OH-terminated α-cristobalite SiO2(101), 4.9 single SiOH/nm², reaction Sn-O-H* + HfCl4 → Sn-O-HfCl3* + HCl (next cycle's ligand exchange; following O-H* + SnCl4 → O-SnCl3* + HCl and then O-SnCl3* + H2O → O-SnCl2(OH)* + HCl and then O-SnCl2(OH)* + H2O → O-SnCl(OH)2* + HCl and then O-SnCl(OH)2* + H2O → O-Sn(OH)3* + HCl; the grafted Sn is bonded to one O and one OH of the surface), 1.63 nm² cell by transition-state theory on rev-vdW-DF2//r2SCAN+rVV10 (remark: r2SCAN+rVV10 missed its lab check on barriers; a lower path may exist; the products lie above the transition state; the starting surface has a lower form) -> log10 k (s⁻¹) for barrier crossing from the adsorbed state, 100 °C 1.2